DFT results

| Crystal | Case | Theory | Remark | Areal density of contacts from the film's Sc to the electrode's Ti [per nm²] | Shortest length of contacts from the film's Sc to the electrode's Ti [Å] | Mean length of contacts from the film's Sc to the electrode's Ti [Å] |
|---|---|---|---|---|---|---|
| capacitor at V = 0 (film: wurtzite Al0.67Sc0.33N (0001), both electrodes: TiN (111) with Ti termination) | 8 cation planes thick, ordered alloy with zigzag chains of the rarer cation, at +1% biaxial strain, rock-salt TiN strained to fit the film, abrupt single-domain model, at the interface that the polarization points away from | r2SCAN+rVV10 | not checked against measurements | 14.2 | 2.68 | 3.18 |